First-principles data

cubic yttrium oxide fluoride (space group #216) by DFT (r2SCAN) => total energy with respect to the P4/nmm structure 30.22 meV/atom
WS3 (tungsten trisulphide) (space group #130) by vdW-DF-C09 (remark: doubtful: it includes the strain energy of another functional's geometry) => total energy with respect to the P4/nmm structure -322.4 meV/atom
InBi (indium monobismuthide) (space group #166) by DFT (r2SCAN) (remark: doubtful: it includes the strain energy of another functional's geometry) => total energy with respect to the P4/nmm structure 137.5 meV/atom